* Y2ScAlO6 in R3, neutral Sc-on-Y antisite (site 2 of 2), 40-atom cell: r²SCAN calculated widest DOS gap near the Fermi level EF 4.968 eV, calculated energy gap between occupied and unoccupied states 4.968 eV
* zinc-blende gallium monophosphide, neutral gallium antisite on the phosphorus site, 32-atom cell: PBE+D3(BJ) (remark: doubtful: the moment doesn't fit the electron count, so bands are partly filled on this k-mesh) M_tot per cell 0.884 μ_B, largest single-site spin moment (m_max) 0.142 μ_B
* L12 MnNi₃ (111) in #221, 8.1 Å film: LDA net spin moment 1.3 μB/atom
* trigonal ordered HfSe₀.₅Te₁.₅ in #156, neutral hafnium vacancy (next to 3 Se and 3 Te), 24-atom cell, from the pure elements: SevenNet-0 (machine-learned potential) (remark: doubtful: it includes the strain energy of another functional's geometry) defect formation energy 3.6 eV
* orthorhombic ordered W₀.₅Mo₀.₅Te₂ in #31, ultrathin sheet, 1 layer: LDA electron work function 4.7 eV
* rhombohedral B₂NP (112̄0) in #160, 7.2 Å film: HSE03 calculated electronic band gap 0.8 eV
* orthorhombic NiPtSi₂ (100) in #31, 10.5 Å film: revPBE (remark: doubtful: it includes the strain energy of another functional's geometry) surface energy σ 1.6 J/m²
* orthorhombic S₂Ta₃ in #39, tungsten-for-tantalum substitution (site 4 of 4), 1 in 24: PET-OMAD-S+D3(BJ) (machine-learned potential) substitution energy E_sub 1.1 eV
* tetragonal Bi₂LaSe₄Y in #123: LDA E_form -1.0 eV atom⁻¹
* monoclinic ordered Hf₀.₅Zr₀.₅Se₂ in #12, ultrathin sheet, 1 layer: GGA-PBEsol calculated electronic band gap 0.3 eV
* monoclinic ordered Sn₀.₃Ge₀.₃Si₀.₄ in #8: GGA-PBE length of lattice vector a 7.248 Å, b 4.185 Å, lattice parameter c 17.26 Å
* elpasolite caesium silver indium chloride: RPBE E_form -1.6 eV atom⁻¹
* AgCrS2 in R3m, (11-20) surface, 3.5 Å film: LDA largest single-site spin moment (m_max) 2.947 μ_B
* monoclinic Ga₂InN₃ (010) in #8, 15.0 Å film: GGA-PBE conduction band minimum below the vacuum level 4.5 eV
* monoclinic ordered Ge₁.₅Si₁.₅N₄ in #9, neutral nitrogen vacancy (site 4 of 8), 28-atom cell: GGA-PBE mean outward NN displacement Δr around the defect -0.072 Å, largest atomic shift in the host crystal 0.159 Å
* rhombohedral MgNSe₃ in #148, ultrathin sheet, 2 layers: PBE+D3(BJ) density of states within about 0.2 eV of the Fermi energy 0.192 states/eV per atom